## Ba3Nb2O2(PO4)4 (space group P-1), substitutional Ti on the Nb site
r2SCAN with HSE06 band edges results
zero phonon line (electron capture at charge 0): 3.30 eV
relaxation energy (electron capture at charge 0): 1.55 eV
mean phonon energy (electron capture at charge 0): 74 meV
lower bound on the Huang Rhys factor (electron capture at charge 0): 21.0
classical barrier to nonradiative capture (electron capture at charge 0): 0.49 eV
emission peak if radiative (electron capture at charge 0): 1.75 eV